Si(100)-(2×1) surface with all dimers doubly occupied by H (one per dimer atom), one impact of a neutral 25 eV Kr atom, normal incidence, aimed 0.1 Å from the highest Si atom, on a line passing 0.58 Å from an H 1.4 Å above the top and 0.10 Å from an Si at the top, slab at 0 K, depths below the host's highest atom, negative above it | r2SCAN molecular dynamics (remark: one trajectory, not a mean) | kinetic energy of the target slab 48.9 fs into the simulation: 6.95 eV | kinetic energy of the target slab 66.6 fs into the simulation: 12.81 eV | kinetic energy of the target slab 148 fs into the simulation: 3.30 eV | kinetic energy of the target slab 268.8 fs into the simulation: 6.14 eV | kinetic energy of the target slab 322.9 fs into the simulation: 5.18 eV | kinetic energy of the target slab 395.4 fs into the simulation: 4.38 eV